## Hf2V3Re in P63/mmc
r²SCAN results
G: 46.4 GPa
E-modulus: 129 GPa

## Y3Bi5O8I8 in Cmm2
r2SCAN+rVV10 results
G: 23 GPa
E-modulus: 58 GPa

## cubic titanium trialuminide
r²SCAN results
spin polarization of the current (negative for minority spin): 0.00 %
lowest intraband plasma frequency over all polarization directions: 6.05 eV
maximum plasma frequency over all directions: 6.05 eV
ρλ figure of merit: 9.4 10⁻¹⁶ Ω m²
ρλ along the best axis: 9.4 10⁻¹⁶ Ω m²
highest ρλ among the transport axes: 9.4 10⁻¹⁶ Ω m²

## CsPdSe in C2/m
r²SCAN results
calculated density: 5.45 g/cc
energy relative to competing phases: 32 meV atom⁻¹
energy of cohesion: 3.29 eV/atom
density of states at the Fermi level: 0.24 per eV per atom

## ScAl in Pm-3m
PBEsol results
bulk modulus B0: 79 GPa

## Eu3GaO(010) surface in Imma
r²SCAN results
surface energy per unit area: 0.74 J/m2

## Hg2Cd6ZnTe3Se6 in Imm2
r2SCAN+rVV10 results
G: 15 GPa
E-modulus: 41 GPa

## RaBa3Al8O16 in P-31m
HSE06 results
calculated electronic band gap: 5.94 eV

## ordered Zn2Ga0.5Al2.5Se6(110) surface in P1, alt. termination
r²SCAN results
remark: may be polar
surface energy per unit area: 0.50 J/m2

## CrRh2Te4 in C2/m
r²SCAN results
bulk modulus B0: 64 GPa

## ZrCoH3 (zirconium cobalt hydride) in Cmcm
r²SCAN results
G: 84 GPa
E-modulus: 212 GPa

## Ni2MnRe2TeO14 in P-31c
r2SCAN+U+rVV10 results
volume per atom: 12.5 Å^3/atom

## ordered In6.5Ga1.5Sb11 in P3m1, spin-restricted
r2SCAN+rVV10 results
calculated density: 5.81 g/cc
energy of cohesion: 2.89 eV/atom
density of states at the Fermi level: 0.058 per eV per atom

## Mo3Te4(01-12) surface in R-3
r²SCAN results
vacuum work function: 5.22 eV

## Cu2BeSiTe4 in Pc
r²SCAN results
heat of formation: -0.20 eV/atom

## Cu3Al in I4/mmm
r²SCAN results
heat of formation: -0.20 eV/atom
observed: Cu3Al (phase not stated): formation enthalpy -16.8 kcal/mol (298 K)